With HISS, we obtain for an O vacancy in amorphous In-Ga-Zn oxide (In:Ga:Zn = 2:3:1) (174-atom sample no. 4, Fermi level at the conduction band minimum, against ½O2) (remark: a learned potential made the glass; not checked against measurements; corrected for the glass's own relaxation) a formation energy at the most stable site in charge state +2 of 3.59 eV.
With transition-state theory on HSE06-D3(BJ)//r2SCAN+rVV10 with a ωB97M-V cluster correction, we obtain for the reaction C2H4(g) → C2H4* (addition to dangling bonds; one C atom bonds to each site) at the two atoms of one dimer (bare Si and bare Si) on Cl-terminated Si(001)-2×1 (except at the reaction site) (A_cell = 2.36 nm²) (remark: r2SCAN+rVV10 missed its lab check on barriers) a log10 of the rate constant (s⁻¹) for reaction from the adsorbed state at 400 °C of 11.3, a log10 of the rate constant (s⁻¹) for reaction from the adsorbed state at 600 °C of 11.5, a log10 of the rate constant (s⁻¹) for reaction from the adsorbed state at 800 °C of 11.7 and a log10 of the rate constant (s⁻¹) for reaction from the adsorbed state at 1000 °C of 11.8.
With r2SCAN-D4//ωB97X-D3(BJ), we obtain for gaseous Mo(O)HCl⁻ (doublet, anion of: chlorohydridooxomolybdenum) an electronic spin-state splitting E_quartet − E_doublet of 0.02 eV.
Calculations on the reaction [C2F3O2]* + Hf(NMe2)4 → NMe2* + [C2F3O2]Hf(NMe2)3 (Hf(NMe2)4 = tetrakis(dimethylamido)hafnium) at a full inhibitor layer of CF3COOH (bound by CF3COOH + OH* → C2O2F3* + H2O; 3.4 per nm²), less one molecule per cell, on amorphous SiO2 film surface with an areal OH density of 4.1/nm² (in-plane cell area 1.45 nm²) with r2SCAN+rVV10 (remark: an unconfirmed saddle; one patch of a glass that a learned potential made; the slab has a lower form) yield a Bader charge of the reacting Si atom at the transition state of 3.33 e, a Bader charge of the reacting O atom at the transition state of -1.43 e, a Bader charge of the reacting Hf atom at the transition state of 2.40 e and a Bader charge of the reacting N atom at the transition state of -1.25 e.
With r2SCAN+rVV10//rev-vdW-DF2, we obtain for CH3C(CH2)(CH3)NH2* → CH3C(CH)(CH3)NH2* + H* on Mo(110) (remark: the same calculation in rev-vdW-DF2 missed its lab check) an activation barrier relative to the adsorbed reactant of 0.45 eV.
With HSE06, we obtain for a Zr dopant on an Al site (ZrAl) in alpha-aluminum oxide (charge -1, spin 1, about C3 symmetry, nucleus: O with 4 Al at 1.86 to 2.00 Å, 3.27 Å from the atom with the most spin, mean of 3 alike) a smallest-magnitude principal value of the ¹⁷O hyperfine tensor of -1.57 MHz, an intermediate-magnitude principal value of the ¹⁷O hyperfine tensor of -1.60 MHz, a ¹⁷O principal hyperfine coupling constant (largest in magnitude) of -2.85 MHz and a core contribution to the ¹⁷O Fermi contact term of 0.10 MHz.
With rev-vdW-DF2, we obtain for adsorbed CH3N(CH)CCH on Al/Co-terminated CoAl(110) a d(C_ads–Co_surf), shortest of 1.88 Å, a d(C_ads–Al_surf), shortest of 2.06 Å, a r(C–C) within the adsorbate of 1.38 Å and a longest carbon-nitrogen bond length in the adsorbate of 1.46 Å.
With PBE0-D3(BJ)//ωB97X-D3(BJ), we obtain for the gas-phase dissociative ionization e⁻ + GaBr3(thf) → GaBr3⁺ + THF + 2 e⁻ (thf: tetrahydrofuran) (remark: not checked against measurements) a thermochemical threshold at 0 K of 11.30 eV.
With r2SCAN, we obtain for an interstitial H atom (H_i) in GaAs (gallium arsenide) (charge +1, atom: Ga with 1 H at 1.87 Å and 3 As at 2.40 Å, 1.9 Å from the defect) a ground-state partial charge on gallium from Bader analysis of 0.66 e and a Ga Bader charge variation ΔQ with respect to the perfect lattice of -0.01 e.
With r2SCAN, we obtain for an O atom (bonded to 2 In and 1 Ga; 2.69 Å from the defect) at interstitial H (charge -1; as H on metal; nearest metals Ga at 1.5 Å, In at 1.9 Å, In at 3.1 Å, Ga at 3.2 Å and Ga at 3.2 Å) in amorphous In-Ga oxide (In:Ga = 1:1) (remark: not checked against measurements; a learned potential made the glass; usually not the lowest form at this charge; without the cell's charged background, about 0.2 eV higher per unit of positive charge; with the core hole its sign may differ) an O 1s binding energy shift without final-state effects, relative to the O average in the defect-free film of -0.66 eV and an initial-state contribution to the O 1s binding energy shift, referenced to the same atom with no defect present of -0.21 eV.
Calculations on the gas-phase dissociative electron attachment e⁻ + PH2Ph → PHPh + H⁻ with PBE0-D3(BJ)//ωB97X-D3(BJ) (remark: not checked against measurements) yield a thermochemical threshold at 0 K of 2.51 eV.
With HSE06, we obtain for As on Si's site next to a vacancy of Si in 4H-SiC (space group P63mc) (4H polytype, charge -2, spin 1/2, on the quasi-cubic site of Si and the quasi-cubic site of Si, about C1 symmetry, nucleus: Si with 4 C at 1.84 to 1.90 Å, 1.84 Å from the atom with the most spin) a local spin population from Voronoi analysis of 0.014 electrons, a s contribution to the site's PAW-sphere spin magnetisation of -0.003 electrons, a spin-up minus spin-down p occupation in the atom's PAW sphere of -0.008 electrons and an atomic d spin population ρ_d (PAW sphere) of 0.013 electrons.
Calculations on a C atom (bonded to H and 2 C, and to Ru of the surface; one of 2 alike) of intact adsorbed thiophene on bare Ru(0001) slab (areal coverage of 0.99 per square nanometer) with RPBE ΔSCF on r2SCAN+rVV10 geometries (remark: not checked against measurements; at best metastable, as a reacted form is lower) yield a core-level C 1s binding-energy shift (relative to C bonded to H and 2 C in gaseous thiophene, after adding the adsorbate-free surface's work function) of -1.07 eV.
With LAK on r2SCAN geometries, we obtain for a Zn atom (bonded to 4 O; 3.89 Å from the defect) at an O vacancy holding two H (charge 0; as two H on metals; the missing O was bonded to 2 Ga and 1 Zn; nearest metals Ga at 1.7 Å, Zn at 1.9 Å, Ga at 2.9 Å, Zn at 3.4 Å and Zn at 3.6 Å) in amorphous Ga-Zn mixed oxide with a molar Ga-to-Zn ratio of 1:5 (remark: such values missed their lab check; a learned potential made the glass; includes a lasting rearrangement of the glass) a ⁶⁷Zn quadrupole coupling constant (C_Q) of -22.0 MHz.
Calculations on an isolated pair of neutral He and Cs atoms (lowest electronic state found, relative to the separate atoms) with scalar-relativistic CCSD(T) (remark: not checked against measurements) yield an interaction energy at a separation of 0.125 Å of 5093.9 eV, an interaction energy at a separation of 0.2 Å of 2233.3 eV, an interaction energy at a separation of 0.25 Å of 1430.5 eV, an interaction energy at a separation of 0.3 Å of 957.3 eV, an interaction energy at a separation of 0.35 Å of 669.1 eV and an interaction energy at a separation of 0.4 Å of 487.4 eV.
Calculations on Li migration by the interstitial mechanism in monoclinic ZrO2 (space group P21/c) (path: the lowest for long-range travel within one plane, charge +1) with HSE06 (remark: a rival form or path lies close; not checked against measurements) yield a migration volume (positive if pressure raises the barrier) of 2.2 Å^3, a biaxial strain sensitivity of the activation energy for migration, (001) plane, tension positive of -44 meV/% and a dE_m/dε (uniaxial stress ∥ [100], tensile ε > 0) of 24 meV/%.
Calculations on Me-amd adsorbed on Co/Si-terminated CoSi(100) (Me-amd: N,N'-dimethylacetamidinate) with rev-vdW-DF2 yield a d(N_ads–Co_surf), shortest of 1.92 Å, a d(N_ads–Si_surf), shortest of 1.83 Å, a longest carbon-nitrogen bond length in the adsorbate of 1.47 Å and a r(C–C) within the adsorbate of 1.51 Å.
Calculations on gaseous Mo(SiMe3)F4 (name: tetrafluoro(trimethylsilyl)molybdenum) with ωB97M-V//ωB97X-D3(BJ) (remark: not checked against measurements) yield an adiabatic ionization energy (rearranged cation) of 6.69 eV.
With LDA, we obtain for perovskite-type SrTiO3 co-doped on the Ti sublattice with 1 Ga and 1 Ta per 8 formula units (minimum-energy configuration among those sampled, fully optimized, R-3 symmetry, a ≤ b ≤ c in pseudocubic notation) (remark: the same calculation in PBEsol on the r2SCAN+rVV10 structure missed its lab check) an aa component of the electronic dielectric tensor of 5.84, a high-frequency dielectric constant along b of 5.84 and an electronic (ion-clamped) permittivity along c of 5.84.
With r2SCAN, we obtain for an O atom (bonded to 4 Zn; to 3 Zn without the defect; 2.76 Å from the defect) at an O vacancy holding two H (charge +2; as one H on metal and a hydroxyl; the missing O was bonded to 4 Zn; nearest metals Zn at 2.0 Å, Zn at 2.3 Å, Zn at 2.3 Å, Zn at 2.3 Å and Zn at 3.5 Å) in a-In–Ga–Zn–O with cation ratio In:Ga:Zn = 1:1:4 (remark: such values missed their lab check; a learned potential made the glass) a ¹⁷O quadrupole coupling constant (C_Q) of 3.27 MHz and an EFG tensor asymmetry of 0.68.
With PBEsol ΔSCF on HSE06 geometries, we obtain for a Si atom (bonded to 4 Si at 2.35 to 2.36 Å; 8.6 Å into the Si from the interface) in a stack of Si(001)–HfSiO4 interface (remark: atoms' shifts narrowly missed their lab check; one small model of the interface; the frozen core made Si's shifts 12% too large in test molecules) a ΔE_B(Si 2p) referenced to the average line position inside the silicon of -0.01 eV, a Si 2p binding-energy shift in the initial-state approximation, referenced to the mean line inside the silicon of -0.01 eV and a final-state screening component of the Si 2p XPS shift from the mean line in the bulk-like region of the Si of 0.00 eV.
With r2SCAN on r2SCAN+rVV10 geometries, we obtain for one HCl molecule in Si40O40N18C10H14 model of amorphous SiOCN with 11 at.% hydrogen (deepest energy well in a single cell, centered 2.78 Å from the closest atom of the undisturbed matrix, with a closest contact of 1.80 Å between H and O) (remark: not checked against measurements; the glass is a bond-switching model; for the intact gas, which may also react with the glass) an E_sol (vs. free gas, < 0 if bound) of -0.24 eV.
With r2SCAN+rVV10, we obtain for rock salt Al0.75Sc0.25N with Zr on 18.8% of the cation sites and compensating vacancies on 6.25% of the cation sites (stress-free, one quasi-random Al24Sc12Zr9N48 cell) (remark: not checked against measurements) an a-axis lattice constant of 4.308 Å.
With r2SCAN+rVV10, we obtain for the reaction O-H* + HfCp(OMe)3 → O-Hf(OMe)3* + CpH (HfCp(OMe)3 = (cyclopentadienyl)trimethoxohafnium) at a full inhibitor layer of bis(dimethylamino)dimethylsilane (bound by SiMe2(NMe2)2 + H* → SiC4H12N* + C2H7N; 1.7 per nm²) on amorphous HfO2 film surface with an areal OH density of 6.7/nm² (in-plane cell area 1.19 nm²) (remark: not checked against measurements; one patch of a glass that a learned potential made) an E_TS relative to the separated reactants of 0.11 eV, an activation barrier from the adsorbed state of 0.96 eV, an increase in TS energy caused by the inhibitor, relative to the uninhibited surface, each at its best site of 1.77 eV, an energy of the adsorbed products relative to the separated reactants of -1.78 eV and a reaction energy to the fully separated products, referenced to the separated reactants of -1.36 eV.
Calculations on the gas-phase dissociation Ga(acac)2 → Ga(acac) + acac (acac: acetylacetonato) with B2GP-PLYP-D3(BJ)//ωB97X-D3(BJ) (remark: not checked against measurements) yield an energy required to break the bond at T = 0 K of 2.07 eV.
Calculations on the gas-phase ion-pair formation e⁻ + AlMe(NiPr2) → AlMe⁺ + NiPr2⁻ + e⁻ with PBE0-D3(BJ)//ωB97X-D3(BJ) (remark: not checked against measurements) yield a thermochemical threshold at 0 K of 9.35 eV.
Calculations on an O atom (bonded to 1 In, 1 Ga and 1 Zn; 2.93 Å from the defect) at an O vacancy holding one H (charge +1; as H on metal; the missing O was bonded to 3 Ga and 1 Zn; nearest metals Ga at 2.1 Å, Zn at 2.2 Å, Ga at 2.4 Å, Ga at 2.5 Å and Ga at 3.1 Å) in amorphous InGaZnO4 of low density (5.53 g/cm³) with r2SCAN (remark: not checked against measurements; a learned potential made the glass; the structure isn't a minimum in HSE06; without the cell's charged background, about 0.2 eV higher per unit of positive charge; with the core hole its sign may differ) yield an O 1s binding energy shift without final-state effects, relative to the O average in the defect-free film of -0.01 eV and an initial-state contribution to the O 1s binding energy shift, referenced to the same atom with no defect present of 0.21 eV.
Calculations on ZrBeSi (space group P63/mmc) (r2SCAN-relaxed structure) with LAK + Boltzmann transport with a constant mean free path (remark: not checked against measurements) yield an orbital MR (B ⊥ I, Bλ = 100 T nm, three-axis average) of 9.8 %, an orbital MR (B ⊥ I, Bλ = 1000 T nm, three-axis average) of 180 %, a longitudinal Lorentz-force magnetoresistance Δρ/ρ_0 (three-axis mean, B × mean free path = 100 T nm) of 6.4 % and a longitudinal Lorentz-force magnetoresistance Δρ/ρ_0 (three-axis mean, B × mean free path = 1000 T nm) of 66 %.
Calculations on C at the coincidence interface of Mo(110) with bcc Ta(110) (one solute atom per 0.63 nm², matched at 9:8 surface cells, rotated by 19.5°, Ta strained by 1.1% and 1.1%) with r2SCAN (remark: not checked against measurements; an idealized interface, with no sites tried inside the Ta; an atom of the conductor has entered the other material) yield a free-surface segregation energy from an interstitial site in bulk Mo (negative if bound) (solute on the Ta fracture surface) of -2.90 eV.
Calculations on the reaction [C4H9S]* + Zr(NMe2)4 → NMe2* + [C4H9S]Zr(NMe2)3 (Zr(NMe2)4 = tetrakis(dimethylamido)zirconium) at a full inhibitor layer of butanethiol (bound by BuSH → C4H9S* + ½ H2; 5.6 per nm²), less one molecule per cell, on bare TiN(100) (1.78 nm² cell, gas at 10 Pa) with transition-state theory on r2SCAN+rVV10 (remark: not checked against measurements; a higher saddle may lie on the way; from a constrained structure, not a true saddle; its electronic state is in doubt; the reference layer relaxed to a lower form; with estimated vibrations) yield an Arrhenius activation energy E_a with the adsorbed state as initial state, T = 250 °C of 2.99 eV, a log10 of the pre-exponential factor for the reaction from the adsorbed state in s⁻¹ at 250 °C of 7.4 and a log10 of the rate constant from the adsorbed state in s⁻¹ at 250 °C of -21.4.
With HSE06 ΔSCF on r2SCAN+rVV10 geometries, we obtain for an N atom (in ClH7HfN3Si; bonded to H, Si and Hf) of the adsorbed product of the step Hf-N-H* + SiH2Cl2 → Hf-N-SiH2Cl* + HCl (earlier: HfCl4 binds at N-H and loses Cl as HCl, then NH3 replaces the grafted group's Cl with NH2, releasing HCl (three times)) on β-Si3N4(0001) with 6.0 NH2 and 6.0 NH per nm² (coverage 0.67 per nm²) (remark: its lab check passed, but had no case like this; the product may have lower forms) a N 1s BE (vs. E_vac of the adsorbate-free surface, one-point calibration to experiment) of 399.94 eV and a N 1s BE shift from the substrate signal of -0.50 eV.
With LAK + Boltzmann transport with a constant mean free path, we obtain for Ta2AlC MAX phase (space group P63/mmc) (r2SCAN structure) (remark: the same calculation in r2SCAN missed its lab check; so anisotropic that a polycrystal's value can lie far from the mean) a 295 K ordinary Hall coeff. (low field, B along a, − for electrons, + for holes) of -4.51 ×10⁻¹⁰ m³/C, a low-field ordinary Hall coeff. (295 K, B ∥ c, n-type negative) of -1.45 ×10⁻¹⁰ m³/C and a 295 K ordinary Hall coeff. (low field, avg. over directions, − for electrons, + for holes) of -3.49 ×10⁻¹⁰ m³/C.